Relaxed structures from a DFT study of these cases:
- MoCl5 adsorbed on a full inhibitor layer of aniline (bound by aniline → C6H6N* + ½ H2; 3.9 per nm²) on Mo(110), with half a layer of O in threefold hollows (2×1)
- the reaction MoCl5 → MoCl4* + Cl* at a full inhibitor layer of aniline (bound by aniline → C6H6N* + ½ H2; 3.9 per nm²) on Mo(110), with half a layer of O in threefold hollows (2×1)
- the reaction [C6H6N]* + MoCl5 → Cl* + [C6H6N]MoCl4 at a full inhibitor layer of aniline (bound by aniline → C6H6N* + ½ H2; 3.9 per nm²) on Mo(110), with half a layer of O in threefold hollows (2×1)
- MoCl5 adsorbed on a full inhibitor layer of aniline (bound by aniline → C6H6N* + ½ H2; 3.9 per nm²), less one molecule per cell, on Mo(110), with half a layer of O in threefold hollows (2×1)
- the reaction MoCl5 → MoCl4* + Cl* at a full inhibitor layer of aniline (bound by aniline → C6H6N* + ½ H2; 3.9 per nm²), less one molecule per cell, on Mo(110), with half a layer of O in threefold hollows (2×1)

They can include metastable forms and reference structures, such as a clean host or a free molecule. Learned potentials proposed many of the starting structures, and made any amorphous part.

A slab (C36Cl5H36Mo105N6O13, net moment 1.8 μB), relaxed in r2SCAN+rVV10 with the first 52 atoms held:
201
Lattice="13.7045 0 0 -5.4097 13.2607 0 0 0 27.5" pbc="T T F"
Mo 2.164 0.51 6
Mo 9.016 0.51 6
Mo -0.361 1.53 6
Mo 6.492 1.53 6
Mo 3.967 2.55 6
Mo 10.819 2.55 6
Mo 1.443 3.57 6
Mo 8.295 3.57 6
Mo -1.082 4.59 6
Mo 5.77 4.59 6
Mo 3.246 5.61 6
Mo 10.098 5.61 6
Mo 0.721 6.63 6
Mo 7.573 6.63 6
Mo -1.803 7.65 6
Mo 5.049 7.65 6
Mo 2.525 8.671 6
Mo 9.377 8.671 6
Mo 0 9.691 6
Mo 6.852 9.691 6
Mo -2.525 10.711 6
Mo 4.328 10.711 6
Mo 1.803 11.731 6
Mo 8.655 11.731 6
Mo -0.721 12.751 6
Mo 6.131 12.751 6
Mo 0 0 8.223
Mo 6.852 0 8.223
Mo 4.328 1.02 8.223
Mo 11.18 1.02 8.223
Mo 1.803 2.04 8.223
Mo 8.655 2.04 8.223
Mo -0.721 3.06 8.223
Mo 6.131 3.06 8.223
Mo 3.606 4.08 8.223
Mo 10.459 4.08 8.223
Mo 1.082 5.1 8.223
Mo 7.934 5.1 8.223
Mo -1.443 6.12 8.223
Mo 5.41 6.12 8.223
Mo 2.885 7.14 8.223
Mo 9.737 7.14 8.223
Mo 0.361 8.161 8.223
Mo 7.213 8.161 8.223
Mo -2.164 9.181 8.223
Mo 4.688 9.181 8.223
Mo 2.164 10.201 8.223
Mo 9.016 10.201 8.223
Mo -0.361 11.221 8.223
Mo 6.492 11.221 8.223
Mo -2.885 12.241 8.223
Mo 3.967 12.241 8.223
Mo 2.195 0.524 10.429
Mo 3.995 2.566 10.446
Mo 10.856 2.562 10.426
Mo 5.814 4.592 10.427
Mo 3.242 5.62 10.441
Mo 0.756 6.64 10.43
Mo -1.802 7.648 10.449
Mo 9.417 8.673 10.43
Mo 6.85 9.687 10.438
Mo 4.356 10.712 10.432
Mo 1.819 11.735 10.404
Mo -0.731 12.76 10.444
Mo 9.041 0.509 10.468
Mo -0.364 1.534 10.45
Mo 6.487 1.521 10.493
Mo 1.435 3.569 10.49
Mo 8.29 3.565 10.453
Mo -1.051 4.602 10.452
Mo 10.091 5.608 10.495
Mo 7.606 6.639 10.451
Mo 5.041 7.65 10.49
Mo 2.548 8.687 10.452
Mo -0.005 9.697 10.475
Mo -2.515 10.724 10.462
Mo 8.672 11.734 10.471
Mo 6.138 12.765 10.463
Mo 3.789 4.064 12.533
Mo 7.398 8.128 12.541
Mo 8.831 2.01 12.587
Mo -1.254 6.094 12.551
Mo 2.306 10.205 12.573
Mo 9.007 10.202 12.649
Mo -0.234 11.193 12.602
Mo -5.252 13.225 12.602
Mo 4.282 0.992 12.744
Mo 11.252 1.051 12.734
Mo 1.765 2.072 12.662
Mo -0.763 3.029 12.749
Mo 10.424 4.099 12.665
Mo 7.897 5.058 12.745
Mo 5.382 6.145 12.668
Mo 2.842 7.115 12.74
Mo 0.34 8.177 12.671
Mo -2.213 9.149 12.738
Mo 6.433 11.19 12.71
Mo 3.929 12.235 12.66
Mo -2.805 12.29 12.738
Mo 1.381 13.25 12.666
Mo 6.185 3.089 12.776
Mo 1.147 5.131 12.78
Mo 9.807 7.16 12.794
Mo 4.766 9.196 12.771
O 8.417 0.406 13.776
O 3.385 2.553 13.778
O -1.682 4.564 13.799
O 6.993 6.607 13.798
O 1.949 8.665 13.807
O -0.525 9.631 13.814
O -3.133 10.631 13.839
O 8.093 11.626 13.791
O 5.511 12.656 13.836
O 5.946 1.385 13.862
O 0.892 3.434 13.88
O 9.549 5.466 13.879
O 4.498 7.51 13.87
N 12.264 1.823 14.448
N 5.88 9.955 14.428
N 7.24 3.869 14.465
N 2.183 5.932 14.467
N -2.819 7.95 14.472
N -1.842 13.106 14.467
H 6.765 9.527 14.71
H -0.575 1.409 14.808
H 8.086 3.407 14.807
H 3.053 5.523 14.808
H -1.947 7.521 14.79
H -1.003 12.691 14.883
H 4.638 3.768 15.19
H -0.38 5.529 15.187
H 9.797 1.07 15.266
H 8.358 7.588 15.343
H 3.355 9.651 15.341
H -4.279 12.344 15.306
C 2.798 0.422 15.532
C 11.534 2.305 15.586
C 6.627 4.477 15.601
C 1.506 6.484 15.596
C -3.433 8.544 15.618
C 5.311 10.511 15.613
C 5.252 4.405 15.816
C 0.153 6.229 15.817
C -3.904 13.227 15.804
C 10.238 1.86 15.857
C 8.928 8.313 15.914
C 3.98 10.292 15.952
H 4.358 1.769 16.13
H -1.63 9.555 16.213
H 7.154 11.456 16.159
C 3.338 1.45 16.304
H -0.545 3.53 16.257
H 8.499 5.211 16.346
H 3.26 7.48 16.328
C -2.674 9.375 16.446
C 6.124 11.283 16.448
C 12.146 3.204 16.46
C 7.428 5.163 16.514
C 2.209 7.278 16.505
Cl 0.892 12.989 16.624
C 0.741 0.584 16.793
C 4.682 5.048 16.91
C -0.497 6.783 16.918
H 13.444 0.221 17
C 9.543 2.348 16.962
C 8.342 8.94 17.012
H 3.615 4.964 17.084
H -1.548 6.568 17.079
C 3.466 10.836 17.125
H 8.538 1.99 17.167
H 7.3 8.745 17.242
C 2.575 2.05 17.294
H 2.432 10.654 17.391
C 1.268 1.637 17.528
C -3.264 9.992 17.54
C 11.456 3.669 17.572
C 6.853 5.792 17.607
C 1.559 7.813 17.606
C 5.606 11.819 17.614
C 10.149 3.257 17.819
C 5.475 5.755 17.801
C 0.202 7.578 17.813
C 9.091 9.787 17.818
H 3.026 2.82 17.908
C 4.275 11.597 17.957
H -1.758 4.359 18.249
H -2.663 10.637 18.17
H 0.677 2.107 18.305
H 7.487 6.319 18.31
H 2.106 8.437 18.303
H 6.238 12.417 18.261
Cl 5.945 2.246 18.662
H 9.61 3.624 18.685
H 5.029 6.242 18.66
H -0.3 8.018 18.665
H 8.63 10.277 18.668
Cl 0.214 10.783 18.924
H 3.872 12.008 18.873
Mo 0.361 13.155 18.851
Cl 3.668 0.019 19.642
Cl 1.976 13.145 20.416

A slab (C36Cl5H36Mo105N6O13, net moment 2 μB), relaxed in r2SCAN+rVV10 with the first 52 atoms held:
201
Lattice="13.7045 0 0 -5.4097 13.2607 0 0 0 27.5" pbc="T T F"
Mo 2.164 0.51 6
Mo 9.016 0.51 6
Mo -0.361 1.53 6
Mo 6.492 1.53 6
Mo 3.967 2.55 6
Mo 10.819 2.55 6
Mo 1.443 3.57 6
Mo 8.295 3.57 6
Mo -1.082 4.59 6
Mo 5.77 4.59 6
Mo 3.246 5.61 6
Mo 10.098 5.61 6
Mo 0.721 6.63 6
Mo 7.573 6.63 6
Mo -1.803 7.65 6
Mo 5.049 7.65 6
Mo 2.525 8.671 6
Mo 9.377 8.671 6
Mo 0 9.691 6
Mo 6.852 9.691 6
Mo -2.525 10.711 6
Mo 4.328 10.711 6
Mo 1.803 11.731 6
Mo 8.655 11.731 6
Mo -0.721 12.751 6
Mo 6.131 12.751 6
Mo 0 0 8.223
Mo 6.852 0 8.223
Mo 4.328 1.02 8.223
Mo 11.18 1.02 8.223
Mo 1.803 2.04 8.223
Mo 8.655 2.04 8.223
Mo -0.721 3.06 8.223
Mo 6.131 3.06 8.223
Mo 3.606 4.08 8.223
Mo 10.459 4.08 8.223
Mo 1.082 5.1 8.223
Mo 7.934 5.1 8.223
Mo -1.443 6.12 8.223
Mo 5.41 6.12 8.223
Mo 2.885 7.14 8.223
Mo 9.737 7.14 8.223
Mo 0.361 8.161 8.223
Mo 7.213 8.161 8.223
Mo -2.164 9.181 8.223
Mo 4.688 9.181 8.223
Mo 2.164 10.201 8.223
Mo 9.016 10.201 8.223
Mo -0.361 11.221 8.223
Mo 6.492 11.221 8.223
Mo -2.885 12.241 8.223
Mo 3.967 12.241 8.223
Mo 2.198 0.521 10.429
Mo -0.366 1.537 10.443
Mo 4 2.562 10.447
Mo 10.859 2.56 10.424
Mo 8.293 3.57 10.442
Mo -1.051 4.6 10.443
Mo 5.816 4.598 10.417
Mo 3.25 5.62 10.427
Mo 0.761 6.633 10.42
Mo 7.602 6.643 10.445
Mo -1.804 7.645 10.434
Mo 9.406 8.675 10.418
Mo 6.85 9.691 10.444
Mo 4.348 10.716 10.447
Mo 1.809 11.73 10.434
Mo 9.037 0.51 10.469
Mo 6.482 1.534 10.486
Mo 1.439 3.567 10.487
Mo 10.091 5.607 10.487
Mo 5.039 7.658 10.492
Mo 2.547 8.687 10.461
Mo -0.001 9.693 10.484
Mo -2.51 10.724 10.468
Mo 8.669 11.734 10.472
Mo -0.731 12.754 10.474
Mo 6.131 12.766 10.465
Mo 3.804 4.074 12.526
Mo -1.247 6.079 12.53
Mo 7.407 8.126 12.539
Mo 8.827 2.025 12.565
Mo 2.339 10.209 12.646
Mo 9.015 10.205 12.65
Mo -5.263 13.238 12.584
Mo 11.27 1.065 12.748
Mo 1.772 2.074 12.655
Mo -0.75 3.033 12.742
Mo 10.446 4.102 12.661
Mo 7.907 5.064 12.737
Mo 5.404 6.141 12.655
Mo 2.853 7.113 12.729
Mo 0.358 8.157 12.653
Mo -2.221 9.116 12.714
Mo -0.286 11.172 12.664
Mo 6.453 11.203 12.733
Mo 3.972 12.256 12.661
Mo 1.408 13.248 12.69
Mo 4.274 0.979 12.78
Mo 6.206 3.073 12.758
Mo 1.163 5.118 12.758
Mo 9.792 7.151 12.765
Mo 4.752 9.206 12.781
Mo -2.819 12.301 12.757
O 8.473 0.452 13.763
O 3.405 2.583 13.758
O -1.653 4.58 13.8
O 6.994 6.592 13.808
O 1.953 8.598 13.829
O -0.585 9.513 13.815
O -3.109 10.604 13.834
O 8.133 11.664 13.801
O 5.935 1.407 13.878
O 0.901 3.439 13.868
O 9.561 5.465 13.868
O 4.509 7.5 13.856
O 5.526 12.664 13.865
N 7.341 3.799 14.419
N 2.33 5.792 14.423
N -2.84 7.904 14.448
N 5.946 9.902 14.41
N 12.29 1.85 14.464
N -1.952 13.164 14.515
H 3.247 5.37 14.594
H 6.844 9.437 14.581
H 8.237 3.375 14.681
H -1.962 7.463 14.72
Cl 1.136 11.627 14.724
H -0.555 1.42 14.811
H -1.205 12.64 14.971
H 9.734 1.473 15.237
H -0.252 6.114 15.165
H 8.283 7.788 15.263
C 2.527 0.287 15.559
C 11.629 2.424 15.593
H 5.252 2.652 15.637
C -3.402 8.433 15.642
C 6.743 4.191 15.669
C 1.826 6.085 15.711
C 5.49 10.232 15.739
H -3.727 11.575 15.687
C 10.277 2.19 15.841
H 3.224 2.307 15.788
H 4.036 8.65 15.842
C 8.941 8.337 15.929
H 6.861 11.867 15.919
H 8.207 5.711 16.023
C 0.464 6.236 15.971
C -3.734 12.576 16.096
C 2.547 1.555 16.152
C 5.66 3.485 16.193
H -0.305 3.423 16.266
H -1.497 9.141 16.326
C 7.338 5.204 16.42
C 4.547 9.436 16.386
C 6.143 11.248 16.441
C 12.354 3.229 16.472
H 3.792 6.052 16.584
C -2.55 9.046 16.565
C 2.73 6.162 16.778
C 9.65 2.782 16.936
Cl 3.105 12.948 16.951
H 8.602 2.579 17.126
C 8.439 8.85 17.124
C 1.709 1.851 17.219
Cl 0.981 9.527 17.211
C -4.555 12.877 17.175
C 0.015 6.46 17.265
H 7.381 8.757 17.341
H -1.046 6.588 17.442
C 5.177 3.797 17.46
C 11.731 3.786 17.578
Mo 1.336 11.72 17.565
H 8.526 12.094 17.585
Cl -0.562 12.92 17.585
C 0.852 0.887 17.734
H 1.74 2.846 17.651
C 6.843 5.517 17.678
C 4.316 9.616 17.748
C 10.373 3.584 17.806
C -3.053 9.547 17.756
C 5.889 11.429 17.792
H 4.352 3.224 17.869
C 9.29 9.454 18.039
C 2.273 6.355 18.072
C 5.762 4.814 18.203
H -1.392 4.392 18.262
H 7.317 6.303 18.255
C 0.913 6.507 18.325
H 3.604 8.973 18.251
H 6.387 12.23 18.328
H -2.38 10.028 18.456
C 4.995 10.598 18.458
H 0.2 1.121 18.568
H 9.886 4.033 18.663
H 2.988 6.396 18.886
H 8.897 9.847 18.969
H 5.39 5.048 19.194
H 0.559 6.679 19.334
H 4.801 10.737 19.514
Cl 1.681 11.651 19.809

A slab (C36Cl5H36Mo105N6O13, net moment 2 μB), relaxed in r2SCAN+rVV10 with the first 52 atoms held:
201
Lattice="13.7045 0 0 -5.4097 13.2607 0 0 0 27.5" pbc="T T F"
Mo 2.164 0.51 6
Mo 9.016 0.51 6
Mo -0.361 1.53 6
Mo 6.492 1.53 6
Mo 3.967 2.55 6
Mo 10.819 2.55 6
Mo 1.443 3.57 6
Mo 8.295 3.57 6
Mo -1.082 4.59 6
Mo 5.77 4.59 6
Mo 3.246 5.61 6
Mo 10.098 5.61 6
Mo 0.721 6.63 6
Mo 7.573 6.63 6
Mo -1.803 7.65 6
Mo 5.049 7.65 6
Mo 2.525 8.671 6
Mo 9.377 8.671 6
Mo 0 9.691 6
Mo 6.852 9.691 6
Mo -2.525 10.711 6
Mo 4.328 10.711 6
Mo 1.803 11.731 6
Mo 8.655 11.731 6
Mo -0.721 12.751 6
Mo 6.131 12.751 6
Mo 0 0 8.223
Mo 6.852 0 8.223
Mo 4.328 1.02 8.223
Mo 11.18 1.02 8.223
Mo 1.803 2.04 8.223
Mo 8.655 2.04 8.223
Mo -0.721 3.06 8.223
Mo 6.131 3.06 8.223
Mo 3.606 4.08 8.223
Mo 10.459 4.08 8.223
Mo 1.082 5.1 8.223
Mo 7.934 5.1 8.223
Mo -1.443 6.12 8.223
Mo 5.41 6.12 8.223
Mo 2.885 7.14 8.223
Mo 9.737 7.14 8.223
Mo 0.361 8.161 8.223
Mo 7.213 8.161 8.223
Mo -2.164 9.181 8.223
Mo 4.688 9.181 8.223
Mo 2.164 10.201 8.223
Mo 9.016 10.201 8.223
Mo -0.361 11.221 8.223
Mo 6.492 11.221 8.223
Mo -2.885 12.241 8.223
Mo 3.967 12.241 8.223
Mo 2.216 0.53 10.422
Mo -0.363 1.537 10.441
Mo 10.853 2.548 10.426
Mo 8.3 3.559 10.427
Mo -1.057 4.602 10.438
Mo 5.817 4.592 10.429
Mo 3.26 5.615 10.442
Mo 0.757 6.638 10.413
Mo 7.597 6.626 10.438
Mo -1.807 7.645 10.427
Mo 9.389 8.666 10.438
Mo 6.868 9.675 10.422
Mo -2.52 10.716 10.43
Mo 4.324 10.699 10.449
Mo 8.694 11.739 10.446
Mo 9.034 0.511 10.461
Mo 6.476 1.532 10.498
Mo 4.011 2.563 10.474
Mo 1.443 3.577 10.484
Mo 10.082 5.607 10.483
Mo 5.062 7.652 10.507
Mo 2.551 8.687 10.471
Mo 0.016 9.698 10.491
Mo 1.816 11.734 10.459
Mo 6.128 12.745 10.469
Mo -0.724 12.771 10.476
Mo -1.255 6.089 12.521
Mo 0.178 0.016 12.553
Mo 8.798 1.992 12.551
Mo 3.821 4.07 12.559
Mo 10.44 4.095 12.646
Mo 0.343 8.168 12.639
Mo 9.049 10.224 12.615
Mo -0.317 11.18 12.628
Mo 6.512 11.278 12.58
Mo 1.774 2.089 12.652
Mo -0.758 3.04 12.736
Mo 1.157 5.128 12.737
Mo 7.901 5.099 12.72
Mo 5.411 6.166 12.663
Mo 2.835 7.155 12.743
Mo 7.398 8.198 12.702
Mo -2.202 9.141 12.71
Mo 2.304 10.204 12.713
Mo 4.035 12.231 12.681
Mo -2.795 12.288 12.729
Mo 1.453 13.255 12.714
Mo 4.265 0.988 12.846
Mo 11.279 1.08 12.766
Mo 6.263 3.095 12.776
Mo 9.785 7.175 12.763
Mo 4.837 9.209 12.758
O 8.516 0.416 13.8
O 3.358 2.588 13.802
O -1.67 4.576 13.79
O 9.558 5.476 13.841
O 7.014 6.562 13.849
O -0.576 9.566 13.827
O -3.121 10.609 13.833
O 8.114 11.66 13.753
O 5.647 12.641 13.83
O 0.891 3.453 13.852
O 4.48 7.513 13.852
O 1.873 8.568 13.867
O 1.129 11.556 14.083
N 7.367 3.903 14.437
N 2.279 5.816 14.418
N -2.767 7.89 14.414
N 6.444 9.306 14.372
H 7.031 10.142 14.411
N 12.326 1.843 14.459
N -2.056 13.131 14.504
Cl 5.925 1.364 14.62
H 8.279 3.486 14.64
H 3.199 5.421 14.624
H -1.88 7.426 14.614
H -0.514 1.394 14.769
Cl 3.693 10.666 14.769
H -0.352 6.052 15.048
H -1.326 12.582 14.965
H 9.817 1.359 15.343
H 4.86 3.686 15.478
C 2.471 0.276 15.578
C 11.704 2.356 15.64
H 8.499 7.57 15.554
H -4.007 11.674 15.569
C 6.897 4.34 15.709
C 1.7 6.086 15.681
C -3.214 8.378 15.682
H 5.634 7.099 15.838
C 6.096 9.196 15.754
C 0.325 6.207 15.879
C 10.385 2.042 15.964
H 3.448 2.147 15.963
H 6.522 11.291 16.01
Mo 1.542 11.355 15.976
C -3.908 12.641 16.039
H -1.3 9.252 16.109
H -0.226 3.394 16.243
C 5.594 4.112 16.151
H 8.824 5.125 16.226
C 9.205 8.135 16.154
C 2.664 1.475 16.27
C 5.656 8.032 16.38
C -1.246 3.143 16.51
C -2.297 9.061 16.488
C 6.188 10.381 16.502
C 7.823 4.916 16.585
H 3.61 6.099 16.642
C 2.541 6.169 16.793
Cl 1.547 9.388 17.031
Cl -0.403 12.089 16.972
C 9.827 2.519 17.147
C -0.193 6.421 17.148
Cl 2.849 12.836 17.061
C -4.704 12.966 17.131
H -1.266 6.514 17.273
C 1.86 1.794 17.356
H 8.803 2.266 17.393
C 8.847 8.567 17.428
C 5.261 4.351 17.482
H 8.266 12.247 17.478
C 11.902 3.59 17.699
C 5.269 8.087 17.716
C 0.869 0.919 17.785
H 4.263 4.109 17.828
H 7.852 8.357 17.797
C -2.664 9.493 17.751
C 5.801 10.42 17.83
H 2.011 2.738 17.869
C 7.472 5.188 17.896
C 10.583 3.288 18.02
C 2.021 6.352 18.064
H 4.932 7.178 18.196
C 9.756 9.246 18.227
C 0.649 6.488 18.25
H -1.199 4.184 18.375
C 6.199 4.873 18.362
C 5.323 9.268 18.443
H -1.943 10.03 18.356
H 5.853 11.356 18.375
H 0.238 1.177 18.627
H 8.204 5.634 18.56
H 10.149 3.643 18.947
H 2.694 6.415 18.912
H 0.242 6.652 19.241
H 9.465 9.582 19.215
H 5.937 5.044 19.399
H 5 9.289 19.477
